Simulation summary

We ran r²SCAN on rhombohedral Re4As6S3 (space group R3m) and found that its formation energy is -0.4 eV/atom.

We ran r2SCAN+U on monoclinic CaMn(SeO3)2 (space group Pc) and found that its density is 4.24 g/cm³.

We ran HSEsol on orthorhombic Ba2SnBr3Cl3 (space group P212121) and found that its net magnetic moment is 0.0 μB/atom.

When tetragonal CaC2O4 (space group P42/mnm) is calculated with HSE06, the calculated band gap is 5.3 eV.

We ran PBE on Li2Ni5Ga (space group I4/mmm) and found that its volume is 11 Å³/atom.

We ran PBE on triclinic Cs6Rb3GdTe6 (space group P1) and found that its net magnetic moment is 0.4 μB/atom.

When orthorhombic Ni2Al (space group Pnma) is calculated with r²SCAN, the density is 7.12 g/cm³, the energy above competing phases is 16 meV/atom, the cohesive energy is 4.80 eV/atom and the states at Fermi level is 0.62 per eV per atom.

We ran r²SCAN on tetragonal CrMn (space group P4/mmm) and found that its calculated band gap is 0.0 eV.

We ran r²SCAN on orthorhombic MgAuGa (space group Pnma) and found that its formation energy is -0.4 eV/atom.

We ran r2SCAN+D4 on triclinic Sb3(C2O4)2Cl5 (space group P1) and found that its net magnetic moment is 0.0 μB/atom.

When monoclinic AlReO4 (space group C2/m) is calculated with r²SCAN, the shear modulus is 145.6 GPa and the Young's modulus is 369 GPa.

When OH2SeCl2 (space group P1) is calculated with r2SCAN+rVV10, the volume is 17 Å³/atom.